Simulation summary

α-cristobalite SiO₂(101) (Si-H coverage 4.9 nm⁻²), reaction Si-H* + Hf(MeCp)2Me(OMe) → Si-Hf(MeCp)2(OMe)* + CH4 (Hf(MeCp)2Me(OMe) = methoxo(methyl)bis(methylcyclopentadienyl)hafnium), 1.63 nm² cell, gas at 10 Pa by transition-state theory on ωB97M-V//r2SCAN+rVV10 (remark: r2SCAN+rVV10 missed its lab check on sticking probabilities; with estimated vibrations) => base-10 logarithm of the per-site net rate in s⁻¹ at 150 °C, assuming no competing reactions -20.0, base-10 logarithm of the per-site net rate in s⁻¹ at 250 °C, assuming no competing reactions -17.0, base-10 logarithm of the per-site net rate in s⁻¹ at 350 °C, assuming no competing reactions -14.9, base-10 logarithm of the per-site net rate in s⁻¹ at 450 °C, assuming no competing reactions -13.4
rutile SnO₂(110) with 4.7 nm⁻² terminal OH and 4.7 nm⁻² bridging OH, reaction O-H* + HfCp(NMe2)3 → O-Hf(C5H5)(NMe2)2* + HNMe2 (HfCp(NMe2)3 = (cyclopentadienyl)tris(dimethylamido)hafnium), 1.29 nm² cell by r2SCAN+rVV10 (remark: not checked against measurements; sensitive to the slab's thickness) => E(adsorbed products) − E(separated reactants) -1.49 eV, overall energy change of reaction from isolated reactants to isolated products -1.07 eV, ΔE, separated reactants → separated products, annealed surface -1.19 eV, by-product desorption energy 0.42 eV
bare Ru(0001), bis(ethylcyclopentadienyl)ruthenium adsorbed on a full inhibitor layer of benzoic acid (bound by PhCOOH → C7H5O2* + ½ H2; 1.9 per nm²), less one molecule per cell,, 1.57 nm² cell by r2SCAN+rVV10 (remark: not checked against measurements; the inhibitors move aside, over an unknown barrier) => energy change on adsorption of the intact molecule (negative if bound) -2.53 eV
clean (110) surface of tungsten, bis(acetylacetonato)dioxomolybdenum adsorbed on a full inhibitor layer of acetylacetone (enol) (bound by Hacac → C5H7O2* + ½ H2; 2.7 per nm²), 1.48 nm² cell by transition-state theory on r2SCAN+rVV10 (remark: not checked against measurements; with estimated vibrations) => Arrhenius activation energy of molecular desorption at 250 °C 0.81 eV, log10 of the frequency factor for molecular desorption in s⁻¹ at 250 °C 18.6, log10 of the rate constant for non-dissociative desorption in s⁻¹ at 150 °C 8.9, log10 of the rate constant for non-dissociative desorption in s⁻¹ at 250 °C 10.8, log10 of the rate constant for non-dissociative desorption in s⁻¹ at 350 °C 12.0
amorphous Al₂O₃ surface bearing 7.2 OH groups per nm², reaction Mo(CO)6 → Mo(CO)5* + CO at a full inhibitor layer of trimethoxy(phenyl)silane (bound by SiPh(OMe)3 + H* → SiC8H11O2* + CH4O; 1.8 per nm²), 1.11 nm² cell, gas at 10 Pa by transition-state theory on ωB97M-V//r2SCAN+rVV10 (remark: not checked against measurements; one patch of a glass that a learned potential made; the slab has a lower form; with estimated vibrations) => base-10 logarithm of the per-site net rate in s⁻¹ at 150 °C, assuming no competing reactions -13.7, base-10 logarithm of the per-site net rate in s⁻¹ at 250 °C, assuming no competing reactions -11.0, base-10 logarithm of the per-site net rate in s⁻¹ at 350 °C, assuming no competing reactions -9.2
clean (111) surface of copper, reaction C4H9S* + H2O → Et2S + OH* at a full inhibitor layer of diethyl sulfide (bound by Et2S → C4H9S* + ½ H2; 2.7 per nm²), 1.48 nm² cell by r2SCAN+rVV10 (remark: this method missed its lab check on layers' densities and losses) => ΔE‡ (from the adsorbed state) 0.60 eV, transition-state energy referenced to the reactants at infinite separation 0.17 eV, E(adsorbed products) − E(separated reactants) -0.97 eV, overall energy change of reaction from isolated reactants to isolated products 0.04 eV, by-product desorption energy 1.01 eV
native cobalt oxide, modelled as wurtzite CoO(0001) with 5.7 bridging OH/nm², reaction O-H* + HfCp(NMe2)3 → O-Hf(NMe2)3* + CpH (HfCp(NMe2)3 = (cyclopentadienyl)tris(dimethylamido)hafnium), 1.40 nm² cell by r2SCAN+rVV10 (remark: not checked against measurements) => E(adsorbed products) − E(separated reactants) -1.91 eV, overall energy change of reaction from isolated reactants to isolated products -1.45 eV, by-product desorption energy 0.47 eV
amorphous MoO₃, OH coverage 4.1 nm⁻² (native MoOx model), reaction [C5H4N]H* + Ru(EtCp)2 → [C5H4N]Ru(EtCp)* + EtCpH (Ru(EtCp)2 = bis(ethylcyclopentadienyl)ruthenium) at a full inhibitor layer of pyridine (bound by pyridine → C5H4N* + H*; 2.0 per nm²), 1.46 nm² cell, gas at 10 Pa by transition-state theory on HSE06-D3(BJ)//r2SCAN+rVV10 (remark: not checked against measurements; a structure isn't fully relaxed; from a constrained structure, not a true saddle; its electronic state is in doubt; one patch of a glass that a learned potential made; the separated products may be too high; with estimated vibrations) => base-10 logarithm of the per-site net rate in s⁻¹ at 150 °C, assuming no competing reactions -30.0, base-10 logarithm of the per-site net rate in s⁻¹ at 250 °C, assuming no competing reactions -24.3, base-10 logarithm of the per-site net rate in s⁻¹ at 350 °C, assuming no competing reactions -20.5
amorphous HfO₂ surface bearing 6.7 OH groups per nm², reaction ZnEt2 → ZnEt* + Et* (ZnEt2 = diethylzinc), 1.19 nm² cell by optB88-vdW//r2SCAN+rVV10 (remark: not checked against measurements; one patch of a glass that a learned potential made) => reaction energy with the products still adsorbed and the surface annealed, referenced to the separated reactants -0.53 eV
amorphous Si₂N₂O (1.7 NH₂/nm², 3.4 OH/nm², 3.4 NH/nm²), tetrakis(tert-butoxo)hafnium adsorbed, 1.18 nm² cell by transition-state theory on rev-vdW-DF2//r2SCAN+rVV10 (remark: not checked against measurements; a lower, reacted state exists; crowded by its periodic images; one patch of a glass that a learned potential made; the slab has a lower form) => log10 of the rate constant for non-dissociative desorption in s⁻¹ at 150 °C 11.4
bare Mo(110), MoCl5 adsorbed on a full inhibitor layer of butyltrihydroxysilane (bound by Si(nBu)(OH)3 → SiC4H11O3* + ½ H2; 5.2 per nm²), 1.54 nm² cell by rev-vdW-DF2//r2SCAN+rVV10 (remark: not checked against measurements; the adsorbed precursor is ionized, so this holds only at about one per cell; the reference layer relaxed to a lower form) => energy change on adsorption of the intact molecule (negative if bound) -1.39 eV
clean (111) surface of platinum, reaction [C4H9O3P]H* + Hf(NMe2)4 → [C4H9O3P]Hf(NMe2)3* + HNMe2 (Hf(NMe2)4 = tetrakis(dimethylamido)hafnium) at a full inhibitor layer of butylphosphonic acid (bound by BuPO3H2 → PC4H10O3* + ½ H2; 4.8 per nm²), 1.67 nm² cell, gas at 10 Pa by transition-state theory on rev-vdW-DF2//r2SCAN+rVV10 (remark: not checked against measurements; an upper limit; with estimated vibrations) => log10 of the reaction probability at 250 °C 0.0